Relaxed structures from a DFT study of cyclo[CCCHCHCHCH] adsorbed on Si/Ti-terminated Ti5Si3(0001)

They can include metastable forms and reference structures, such as a clean host or a free molecule. Learned potentials proposed many of the starting structures, and made any amorphous part.

A slab (C6H4Si36Ti54, net moment 0.7 μB), relaxed in rev-vdW-DF2 with the first 48 atoms held:
100
Lattice="12.894 0 0 -6.447 11.1665 0 0 0 25" pbc="T T F"
Si 6.447 0.807 6
Si 2.525 1.458 6
Si 10.369 1.458 6
Ti 0 1.858 6
Ti 4.838 2.793 6
Ti 8.056 2.793 6
Si 0 4.529 6
Si 3.922 5.18 6
Si 8.972 5.18 6
Ti 6.447 5.58 6
Ti -1.609 6.515 6
Ti 1.609 6.515 6
Si 6.447 8.251 6
Si -2.525 8.902 6
Si 2.525 8.902 6
Ti 0 9.303 6
Ti -4.838 10.237 6
Ti 4.838 10.237 6
Ti 4.298 0 7.276
Ti 8.596 0 7.276
Ti -2.149 3.722 7.276
Ti 2.149 3.722 7.276
Ti -4.298 7.444 7.276
Ti 4.298 7.444 7.276
Ti 1.609 0.929 8.552
Ti 11.285 0.929 8.552
Ti 6.447 1.864 8.552
Si 3.922 2.264 8.552
Si 8.972 2.264 8.552
Si 0 2.915 8.552
Ti 4.838 4.651 8.552
Ti 8.056 4.651 8.552
Ti 0 5.586 8.552
Si -2.525 5.987 8.552
Si 2.525 5.987 8.552
Si 6.447 6.637 8.552
Ti -1.609 8.373 8.552
Ti 1.609 8.373 8.552
Ti 6.447 9.308 8.552
Si -3.922 9.709 8.552
Si 3.922 9.709 8.552
Si 0 10.36 8.552
Ti 4.298 0 9.829
Ti 8.596 0 9.829
Ti -2.149 3.722 9.829
Ti 2.149 3.722 9.829
Ti -4.298 7.444 9.829
Ti 4.298 7.444 9.829
Ti 4.873 2.802 11.018
Ti 6.457 5.559 11.027
Si 2.576 1.476 11.147
Si 10.331 1.477 11.102
Ti 0.008 1.831 11.085
Ti 8.003 2.834 11.075
Si 0.004 4.506 11.062
Si 3.899 5.193 11.106
Si 9.012 5.21 11.105
Ti -1.569 6.526 11.071
Ti 1.583 6.531 11.083
Si 6.452 8.2 11.139
Si -2.535 8.9 11.054
Si 2.554 8.911 11.081
Ti 0.008 9.261 11.075
Ti -4.859 10.245 11.088
Ti 4.872 10.244 11.089
Si 6.445 0.76 11.195
Ti -2.085 3.732 12.504
Ti 2.09 3.754 12.524
Ti 4.264 7.438 12.547
Ti -4.225 7.48 12.54
Ti -2.149 11.045 12.535
Ti 2.162 11.109 12.539
Ti 11.302 0.906 13.442
Si 3.818 2.188 13.382
Ti 5.05 4.516 13.411
Ti 1.545 0.886 13.472
Si 8.99 2.28 13.513
Ti 8.032 4.623 13.52
Ti 0.02 5.558 13.459
Si 6.469 6.705 13.514
Ti -1.617 8.348 13.452
Ti 1.646 8.35 13.463
Ti 6.45 9.335 13.489
Si -0.007 2.861 13.729
Si -2.485 5.981 13.666
Si 2.523 5.974 13.695
Si 3.963 9.713 13.719
Si 0.013 10.264 13.683
Si -3.966 9.722 13.761
Ti 6.342 1.773 13.874
C 6.598 3.786 14.821
C 7.791 3.001 14.989
C 5.394 3.331 15.434
H 4.49 3.976 15.501
C 7.77 1.835 15.823
H 8.682 1.267 16.011
C 5.342 2.049 16.062
C 6.53 1.32 16.257
H 4.388 1.65 16.406
H 6.493 0.349 16.752

A slab (C6H4Si36Ti54, net moment 1.5 μB), relaxed in rev-vdW-DF2 with the first 48 atoms held:
100
Lattice="12.894 0 0 -6.447 11.1665 0 0 0 25" pbc="T T F"
Si 6.447 0.807 6
Si 2.525 1.458 6
Si 10.369 1.458 6
Ti 0 1.858 6
Ti 4.838 2.793 6
Ti 8.056 2.793 6
Si 0 4.529 6
Si 3.922 5.18 6
Si 8.972 5.18 6
Ti 6.447 5.58 6
Ti -1.609 6.515 6
Ti 1.609 6.515 6
Si 6.447 8.251 6
Si -2.525 8.902 6
Si 2.525 8.902 6
Ti 0 9.303 6
Ti -4.838 10.237 6
Ti 4.838 10.237 6
Ti 4.298 0 7.276
Ti 8.596 0 7.276
Ti -2.149 3.722 7.276
Ti 2.149 3.722 7.276
Ti -4.298 7.444 7.276
Ti 4.298 7.444 7.276
Ti 1.609 0.929 8.552
Ti 11.285 0.929 8.552
Ti 6.447 1.864 8.552
Si 3.922 2.264 8.552
Si 8.972 2.264 8.552
Si 0 2.915 8.552
Ti 4.838 4.651 8.552
Ti 8.056 4.651 8.552
Ti 0 5.586 8.552
Si -2.525 5.987 8.552
Si 2.525 5.987 8.552
Si 6.447 6.637 8.552
Ti -1.609 8.373 8.552
Ti 1.609 8.373 8.552
Ti 6.447 9.308 8.552
Si -3.922 9.709 8.552
Si 3.922 9.709 8.552
Si 0 10.36 8.552
Ti 4.298 0 9.829
Ti 8.596 0 9.829
Ti -2.149 3.722 9.829
Ti 2.149 3.722 9.829
Ti -4.298 7.444 9.829
Ti 4.298 7.444 9.829
Ti -1.577 6.522 11.021
Ti 0.01 9.271 11.021
Si 6.453 0.753 11.132
Si 2.553 1.474 11.087
Si 10.358 1.464 11.062
Ti 0.009 1.819 11.077
Ti 4.873 2.795 11.084
Ti 8.035 2.805 11.088
Si -0.003 4.485 11.1
Si 3.9 5.193 11.088
Si 9.021 5.201 11.132
Ti 6.463 5.548 11.084
Ti 1.563 6.542 11.114
Si 6.447 8.219 11.087
Si -2.541 8.912 11.126
Si 2.562 8.926 11.1
Ti -4.858 10.249 11.09
Ti 4.876 10.249 11.077
Ti 4.254 0.008 12.54
Ti 8.664 0.035 12.535
Ti 10.749 3.646 12.535
Ti 2.156 3.719 12.533
Ti 4.305 7.44 12.533
Ti 8.567 7.479 12.54
Ti 4.86 4.638 13.439
Ti 1.637 0.927 13.469
Ti 11.286 0.929 13.458
Ti 6.448 1.894 13.479
Ti 8.031 4.636 13.479
Ti -0.031 5.575 13.496
Si -2.573 5.945 13.507
Ti -1.437 8.274 13.5
Ti 1.604 8.406 13.496
Ti 6.463 9.285 13.469
Si 0.012 10.423 13.507
Si 3.954 2.288 13.697
Si 8.933 2.287 13.733
Si 0.014 2.869 13.674
Si 2.484 6.01 13.65
Si 6.443 6.598 13.697
Si -3.934 9.716 13.706
Si 3.97 9.72 13.674
C 0.041 7.421 14.794
C 1.27 6.711 15.041
H -1.688 8.419 15.761
C -0.732 7.868 15.915
C 1.663 6.485 16.411
H 2.593 5.948 16.615
C -0.331 7.638 17.205
C 0.887 6.935 17.448
H -0.935 7.988 18.043
H 1.201 6.755 18.477

A slab (C6H4Si36Ti54, net moment 2.7 μB), relaxed in rev-vdW-DF2 with the first 48 atoms held:
100
Lattice="12.894 0 0 -6.447 11.1665 0 0 0 25" pbc="T T F"
Si 6.447 0.807 6
Si 2.525 1.458 6
Si 10.369 1.458 6
Ti 0 1.858 6
Ti 4.838 2.793 6
Ti 8.056 2.793 6
Si 0 4.529 6
Si 3.922 5.18 6
Si 8.972 5.18 6
Ti 6.447 5.58 6
Ti -1.609 6.515 6
Ti 1.609 6.515 6
Si 6.447 8.251 6
Si -2.525 8.902 6
Si 2.525 8.902 6
Ti 0 9.303 6
Ti -4.838 10.237 6
Ti 4.838 10.237 6
Ti 4.298 0 7.276
Ti 8.596 0 7.276
Ti -2.149 3.722 7.276
Ti 2.149 3.722 7.276
Ti -4.298 7.444 7.276
Ti 4.298 7.444 7.276
Ti 1.609 0.929 8.552
Ti 11.285 0.929 8.552
Ti 6.447 1.864 8.552
Si 3.922 2.264 8.552
Si 8.972 2.264 8.552
Si 0 2.915 8.552
Ti 4.838 4.651 8.552
Ti 8.056 4.651 8.552
Ti 0 5.586 8.552
Si -2.525 5.987 8.552
Si 2.525 5.987 8.552
Si 6.447 6.637 8.552
Ti -1.609 8.373 8.552
Ti 1.609 8.373 8.552
Ti 6.447 9.308 8.552
Si -3.922 9.709 8.552
Si 3.922 9.709 8.552
Si 0 10.36 8.552
Ti 4.298 0 9.829
Ti 8.596 0 9.829
Ti -2.149 3.722 9.829
Ti 2.149 3.722 9.829
Ti -4.298 7.444 9.829
Ti 4.298 7.444 9.829
Ti -4.861 10.263 11.02
Ti 4.859 10.262 11.019
Si 6.447 0.795 11.061
Si 2.564 1.477 11.1
Si 10.328 1.478 11.099
Ti -0.001 1.804 11.116
Ti 4.866 2.82 11.078
Ti 8.026 2.821 11.076
Si 0 4.504 11.088
Si 3.892 5.197 11.087
Si 9 5.196 11.087
Ti 6.446 5.557 11.092
Ti -1.589 6.545 11.083
Ti 1.589 6.545 11.082
Si 6.447 8.234 11.123
Si -2.569 8.934 11.132
Si 2.568 8.934 11.133
Ti -0.001 9.278 11.09
Ti 4.363 0.041 12.535
Ti 8.529 0.04 12.535
Ti -2.146 3.729 12.534
Ti 2.146 3.727 12.534
Ti 4.318 7.403 12.539
Ti 8.576 7.403 12.54
Ti 0 5.614 13.438
Ti 1.633 0.908 13.498
Ti 11.258 0.908 13.495
Ti 6.447 1.866 13.458
Ti 4.824 4.677 13.47
Ti 8.07 4.676 13.47
Ti -1.584 8.359 13.479
Ti 1.583 8.358 13.479
Ti 6.446 9.507 13.498
Si -3.862 9.688 13.506
Si 3.86 9.688 13.504
Si 3.956 2.3 13.675
Si 8.938 2.299 13.672
Si -0.001 2.868 13.656
Si -2.491 6.002 13.694
Si 2.49 6.002 13.692
Si 6.447 6.62 13.712
Si -0.001 10.314 13.736
C -0.002 0.043 14.789
C -0.004 1.461 15.043
H 6.436 9.206 15.743
C 6.434 10.309 15.904
C -0.017 1.905 16.416
H -0.02 2.978 16.626
C 6.421 10.764 17.197
C -0.028 1.002 17.447
H 6.412 10.06 18.03
H -0.038 1.358 18.479

A slab (C6H4Si36Ti54, net moment 1 μB), relaxed in rev-vdW-DF2 with the first 48 atoms held:
100
Lattice="12.894 0 0 -6.447 11.1665 0 0 0 25" pbc="T T F"
Si 6.447 0.807 6
Si 2.525 1.458 6
Si 10.369 1.458 6
Ti 0 1.858 6
Ti 4.838 2.793 6
Ti 8.056 2.793 6
Si 0 4.529 6
Si 3.922 5.18 6
Si 8.972 5.18 6
Ti 6.447 5.58 6
Ti -1.609 6.515 6
Ti 1.609 6.515 6
Si 6.447 8.251 6
Si -2.525 8.902 6
Si 2.525 8.902 6
Ti 0 9.303 6
Ti -4.838 10.237 6
Ti 4.838 10.237 6
Ti 4.298 0 7.276
Ti 8.596 0 7.276
Ti -2.149 3.722 7.276
Ti 2.149 3.722 7.276
Ti -4.298 7.444 7.276
Ti 4.298 7.444 7.276
Ti 1.609 0.929 8.552
Ti 11.285 0.929 8.552
Ti 6.447 1.864 8.552
Si 3.922 2.264 8.552
Si 8.972 2.264 8.552
Si 0 2.915 8.552
Ti 4.838 4.651 8.552
Ti 8.056 4.651 8.552
Ti 0 5.586 8.552
Si -2.525 5.987 8.552
Si 2.525 5.987 8.552
Si 6.447 6.637 8.552
Ti -1.609 8.373 8.552
Ti 1.609 8.373 8.552
Ti 6.447 9.308 8.552
Si -3.922 9.709 8.552
Si 3.922 9.709 8.552
Si 0 10.36 8.552
Ti 4.298 0 9.829
Ti 8.596 0 9.829
Ti -2.149 3.722 9.829
Ti 2.149 3.722 9.829
Ti -4.298 7.444 9.829
Ti 4.298 7.444 9.829
Ti 4.86 2.818 11.02
Ti 8.034 2.818 11.019
Si 6.447 0.79 11.123
Si 2.568 1.489 11.133
Si 10.325 1.49 11.133
Ti 0 1.833 11.09
Si 0 4.517 11.061
Si 3.881 5.2 11.101
Si 9.012 5.2 11.099
Ti 6.447 5.526 11.116
Ti -1.58 6.543 11.077
Ti 1.579 6.543 11.076
Si 6.447 8.226 11.088
Si -2.554 8.919 11.088
Si 2.553 8.918 11.088
Ti 0 9.279 11.091
Ti -4.858 10.267 11.082
Ti 4.858 10.267 11.082
Ti -2.083 3.764 12.535
Ti 2.082 3.762 12.535
Ti -4.3 7.45 12.533
Ti 4.302 7.452 12.534
Ti -2.129 11.126 12.539
Ti 2.131 11.125 12.539
Ti 6.447 9.337 13.439
Ti 1.584 0.914 13.48
Ti 11.311 0.915 13.48
Ti 6.447 2.063 13.497
Si 3.862 2.245 13.506
Si 9.034 2.244 13.504
Ti 4.813 4.63 13.498
Ti 8.082 4.631 13.495
Ti 0.001 5.59 13.457
Ti -1.622 8.4 13.469
Ti 1.623 8.399 13.47
Si 0 2.869 13.737
Si -2.49 6.023 13.674
Si 2.493 6.021 13.671
Si 6.448 6.59 13.656
Si -3.956 9.725 13.692
Si 3.957 9.725 13.694
Si 0.001 10.344 13.711
C 6.45 3.765 14.79
C 6.451 5.183 15.044
H 6.439 1.762 15.745
C 6.447 2.865 15.905
C 6.456 5.628 16.417
H 6.456 6.701 16.626
C 6.454 3.32 17.198
C 6.46 4.725 17.448
H 6.451 2.617 18.032
H 6.464 5.081 18.48

A slab (C6H4Si36Ti54, net moment 1 μB), relaxed in rev-vdW-DF2 with the first 48 atoms held:
100
Lattice="12.894 0 0 -6.447 11.1665 0 0 0 25" pbc="T T F"
Si 6.447 0.807 6
Si 2.525 1.458 6
Si 10.369 1.458 6
Ti 0 1.858 6
Ti 4.838 2.793 6
Ti 8.056 2.793 6
Si 0 4.529 6
Si 3.922 5.18 6
Si 8.972 5.18 6
Ti 6.447 5.58 6
Ti -1.609 6.515 6
Ti 1.609 6.515 6
Si 6.447 8.251 6
Si -2.525 8.902 6
Si 2.525 8.902 6
Ti 0 9.303 6
Ti -4.838 10.237 6
Ti 4.838 10.237 6
Ti 4.298 0 7.276
Ti 8.596 0 7.276
Ti -2.149 3.722 7.276
Ti 2.149 3.722 7.276
Ti -4.298 7.444 7.276
Ti 4.298 7.444 7.276
Ti 1.609 0.929 8.552
Ti 11.285 0.929 8.552
Ti 6.447 1.864 8.552
Si 3.922 2.264 8.552
Si 8.972 2.264 8.552
Si 0 2.915 8.552
Ti 4.838 4.651 8.552
Ti 8.056 4.651 8.552
Ti 0 5.586 8.552
Si -2.525 5.987 8.552
Si 2.525 5.987 8.552
Si 6.447 6.637 8.552
Ti -1.609 8.373 8.552
Ti 1.609 8.373 8.552
Ti 6.447 9.308 8.552
Si -3.922 9.709 8.552
Si 3.922 9.709 8.552
Si 0 10.36 8.552
Ti 4.298 0 9.829
Ti 8.596 0 9.829
Ti -2.149 3.722 9.829
Ti 2.149 3.722 9.829
Ti -4.298 7.444 9.829
Ti 4.298 7.444 9.829
Ti 4.87 2.8 11.02
Ti 6.457 5.549 11.021
Si 6.444 0.762 11.099
Si 2.574 1.479 11.132
Si 10.347 1.47 11.088
Ti 0.016 1.826 11.084
Ti 8.01 2.819 11.116
Si -0.001 4.496 11.087
Si 3.905 5.19 11.125
Si 9.008 5.204 11.101
Ti -1.572 6.527 11.077
Ti 1.588 6.527 11.089
Si 6.453 8.198 11.132
Si -2.536 8.908 11.062
Si 2.553 8.919 11.087
Ti 0.008 9.264 11.077
Ti -4.859 10.25 11.088
Ti 4.873 10.24 11.084
Ti -2.144 3.716 12.534
Ti 2.119 3.757 12.539
Ti -4.23 7.479 12.535
Ti 4.253 7.452 12.54
Ti -2.145 11.09 12.534
Ti 2.156 11.165 12.534
Ti 11.306 0.917 13.44
Ti 1.583 0.914 13.479
Ti 6.414 1.852 13.494
Si 3.872 2.222 13.505
Ti 5.008 4.553 13.498
Ti 8.049 4.684 13.497
Ti 0.015 5.564 13.469
Si 6.459 6.701 13.507
Ti -1.608 8.373 13.458
Ti 1.637 8.371 13.469
Ti 6.447 9.338 13.479
Si 8.929 2.288 13.656
Si -0.005 2.876 13.697
Si -2.478 5.998 13.674
Si 2.513 5.993 13.706
Si -3.962 9.732 13.734
Si 3.954 9.732 13.697
Si 0.014 10.313 13.674
C 6.482 3.701 14.789
C 7.706 2.988 15.044
H 4.743 4.698 15.742
C 5.696 4.142 15.904
C 8.082 2.75 16.417
H 9.008 2.208 16.627
C 6.079 3.899 17.197
C 7.292 3.191 17.448
H 5.464 4.241 18.029
H 7.591 2.998 18.48
